Simulation summary

Sc₄Ga₂N (I4/mmm) by PET-MAD-S 1.6 (machine-learned potential) → lowest optical phonon at the zone centre (negative if imaginary) 116.3 cm⁻¹
Al4AsSb3 (Amm2) by DFT-r2SCAN → lowest optical phonon at the zone centre (negative if imaginary) 55.13 cm⁻¹, mean lattice thermal conductivity at 300 K 41.19 W/(m K), mean lattice thermal conductivity at 300 K with a single isotope of each element 42.44 W/(m K)
MnAgAu2S4 (I-42m) by DFT-HSE06 → formation energy -0.1 eV/atom
HfNb (P2₁/m) by DFT-PBEsol → density of states within about 0.2 eV of the Fermi level 1.353 states/eV per atom, mean Fermi velocity 2.977 10⁵ m/s, shear modulus (Hill average) 39.13 GPa, Young's modulus (Hill average) 107.1 GPa, Drude plasma energy (mean over directions) 5.203 eV, resistivity times mean free path, ρλ (mean over directions) 7.591 10⁻¹⁶ Ω m²
Ta₂Al₃Pb (Fmmm) by optB88-vdW (remark: without LO-TO splitting) → highest zone-center phonon 340 cm-1
Hf2Au3Ag (P4mm) by DFT-r2SCAN → lowest optical phonon at the zone centre (negative if imaginary) 47.56 cm⁻¹
ZrTiAg (I4mm) by DFT-r2SCAN → lattice constant a 3.124 Å, lattice constant c 11.77 Å, density 7.138 g/cm³, mean distance to the nearest neighbour 2.869 Å, shortest distance from Ti to its first shell of neighbours 2.825 Å, longest distance from Ti to its first shell of neighbours 3.124 Å
Ga3AlSbP2N (Pmm2) by WC → density of states within about 0.4 eV of the Fermi level 0.115 states/eV per atom, energy of mixing from Ga3AlSb3N and Ga3AlP3N in the Pmm2 structure 5.815 meV/atom